compound; symmetry; method; remark; B/G ratio; P-wave velocity V_P [km s⁻¹]; speed of sound (transverse waves) [km s⁻¹]; mean sound velocity v_m [km s⁻¹]; θ_D [K]; κ_ph,min [W/m-K]
MgHfPdCu; #216; r2SCAN; metallic, and in good metals electrons carry most of the heat; 2.72; 4.49; 2.23; 2.50; 293; 0.77
BaAl(BO3)F2; P63/m; r2SCAN; -; 1.79; 5.55; 3.14; 3.49; 452; 1.2
Pd3Au2Sb2; C2/m; r2SCAN; metallic, and in good metals electrons carry most of the heat; 9.58; 3.31; 1.00; 1.14; 129; 0.43
ZrTaSe4; C2/m; r2SCAN+rVV10; metallic, and in good metals electrons carry most of the heat; 1.43; 3.33; 2.01; 2.22; 230; 0.50
K2BaPbBi2; Pmc21; r2SCAN+rVV10; -; 2.43; 2.40; 1.24; 1.39; 121; 0.23
Sr2ScF7; P21/c; r2SCAN; -; 2.04; 5.44; 2.97; 3.31; 413; 1.1
ThNF; #166; r2SCAN; -; 2.20; 5.03; 2.67; 2.99; 355; 0.92
Y2TeSe; #194; r2SCAN+rVV10; metallic, and in good metals electrons carry most of the heat; 1.89; 4.66; 2.60; 2.89; 290; 0.62